Calculated properties

When the (010) facet of Rb4NiO4 [C2/m] (12.7 Å film) is calculated with r²SCAN+rVV10, the largest local magnetic moment (spin contribution) is 0.923 μB.
We ran HSE on a rhenium-for-silicon substitution (site 2 of 2) in coesite (SiO2) (1 in 8) (remark: doubtful) and found that its largest local magnetic moment (spin contribution) is 0.524 μB.
We ran r²SCAN on the (0001) facet of NpCl3 [P63/m] (10.5 Å film) and found that its largest local magnetic moment (spin contribution) is 3.962 μB.
We ran r²SCAN on orthorhombic perovskite LaMnO3 and found that its largest local magnetic moment (spin contribution) is 3.556 μB. As measured, it has an ordered moment of 3.7 μB (orthorhombic, for Mn, 4.2 K).
When a titanium-for-chromium substitution in Ca2CrTaO6 [C2/m] (1 in 4) is calculated with N12 (remark: not the ground state), the largest local magnetic moment (spin contribution) is 2.591 μB.
We ran HSE on the (100) surface of IrF4 [Fdd2] (9.4 Å film) and found that its largest local magnetic moment (spin contribution) is 1.544 μB.
We ran rMS-RPBEl on the (111) facet of Cs2UBr6 [Fm-3m] (6.4 Å film) and found that its largest local magnetic moment (spin contribution) is 2.050 μB.
When the (001) facet of clinopyroxene MnGeO3 (5.2 Å film) is calculated with DFT-LDA (remark: not the ground state), the largest local magnetic moment (spin contribution) is 4.598 μB.
We ran HISS on AgCr4MnSe8 [I-4m2] and found that its largest local magnetic moment (spin contribution) is 4.494 μB.
When Rb4K8Tl4SeCl15 [Cm] is calculated with GGA-PBEsol, the largest local magnetic moment (spin contribution) is 0.430 μB.
When neutral hydrogen at an interstitial site in Ge2OF4 [Cc] (28-atom cell) is calculated with DD-r²SCANH (remark: doubtful: the result may have an error that comes from the set-up or the analysis), the largest local magnetic moment (spin contribution) is 0.184 μB.
When NaLa2FeO6 [R-3] is calculated with r²SCAN+rVV10, the largest local magnetic moment (spin contribution) is 2.476 μB.
We ran GGA-PBEsol on a (100)-oriented film of CaVO3 (about 8 Å thick, with Se for the outermost O) and found that its largest local magnetic moment (spin contribution) is 1.069 μB.
When HgRhF6 [R-3] is calculated with r²SCAN+D3(BJ)-ATM, the largest local magnetic moment (spin contribution) is 0.642 μB.
When a hafnium-for-yttrium substitution in NaYPO4F [C2/m] (1 in 4) is calculated with AM05 (remark: doubtful: differences from other cells or methods may come from unequal k-meshes, smearings or other settings), the largest local magnetic moment (spin contribution) is 0.699 μB.
When AgCuAsO4 [I-4] is calculated with BEEF-vdW, the largest local magnetic moment (spin contribution) is 0.548 μB.